Computed values

| Formula | Space group | Case | Method | Remark | Result | observed |
|---|---|---|---|---|---|---|
| Ti2LaKO6 | Imm2 | substitutional Ba on the La site (Ba_{La}), 1 out of 4 | PBEsol | doubtful: the moment doesn't fit the electron count, so bands are partly filled on this k-mesh | total magnetization of the cell 0.580 μ_B; largest local magnetic moment (spin contribution) 0.037 μ_B | - |
| Au2YMg | Fm-3m | substitutional Cd on the Mg site (Cd_{Mg}), 1 out of 8 | r²SCAN+SOC | - | energy of substitution 0.33 eV | - |
| FeCrTl2F6 | I4/mmm | substitutional Zn on the Tl site (Zn_{Tl}), 1 out of 6 | vdW-DF-C09 | - | calculated ε(lowest unoccupied) − ε(highest occupied) 0.000 eV | - |
| K2NiF4-type dicalcium silicate | - | - | HSE06 | - | length of lattice vector a 3.567 Å; c 11.62 Å; density 3.868 g cm⁻³; nearest-neighbor distance averaged over all atoms 1.940 Å; shortest interatomic distance d_min 1.783 Å | a = 3.564, c = 11.66 Å (K2NiF4 type, synthesized at 22-26 GPa, powder X-ray diffraction); Ca2SiO4 (belite): density = 3.28 g/cm³ |
| ZrPd3Ge3Si | Pm | neutral Si-on-Ge antisite (next to 4 Ge, 5 Pd and 1 Zr), 32-atom cell, from the pure elements | HSE06 | doubtful: it includes the strain energy of another functional's geometry | ΔE_f -0.07 eV | - |
| CuAg4 | P4/nmm | - | r2SCAN | - | ΔE_f 0.05 eV atom⁻¹ | - |
| Fr3IrF6 | Fm-3m | neutral Ir interstitial, 30-atom cell | RS-DDH | doubtful | calculated widest gap in the density of states around E_F 3.790 eV | - |
| TlFe2S2 | I4/mmm | substitutional Ni on the Fe site (Ni_{Fe}), 1 out of 10 | r2SCAN | - | energy of substitution -0.04 eV | - |
| Sn2FeZrHf5 | Amm2 | - | r²SCAN+rVV10 | - | electronic density of states near the Fermi level (within about 0.4 eV) 0.809 states/eV per atom; Zr6FeSn2–Hf6FeSn2 mixing energy (P-62m endmembers as reference) 12.60 meV atom⁻¹ | - |
| Mg6Hg4SeSTe8 | Pm | - | PBEsol | - | compression modulus 40 GPa | - |
| K2PdSSe | Cm | - | PBEsol | - | calculated energy gap 0.89 eV | - |
| CuRuMo2 | P4mm | (110) facet, 6.7 Å thick film | PBEsol | - | electronic density of states near the Fermi level (within about 0.2 eV) 1.148 states/eV per atom | - |
| Cd3O2S | Cc | - | MACE-MPA-0+D3(BJ) (machine-learned potential) | without LO-TO splitting | highest phonon wavenumber at q = 0 (without LO–TO splitting) 438 cm⁻¹ | - |
| PdTb2BaO5 | P4/mbm | neutral Pd on the Ba site (Pd_{Ba}), 36-atom host supercell | PBEsol | - | total magnetization of the cell 50 μ_B; largest local magnetic moment (spin contribution) 5.914 μ_B | - |
| gadolinium vanadate (GdVO4) | I41/amd | substitutional Sc on the Gd site (Sc_{Gd}), 1 out of 6 | HSE06 | - | calculated widest gap in the density of states around E_F 4.387 eV; calculated ε(lowest unoccupied) − ε(highest occupied) 4.387 eV; total magnetization of the cell 35 μ_B; largest local magnetic moment (spin contribution) 6.843 μ_B | - |
| PdCoTi2 | P4/mmm | - | PBEsol | - | lowest zone-center optical phonon frequency (negative if imaginary) 101.2 cm⁻¹ | - |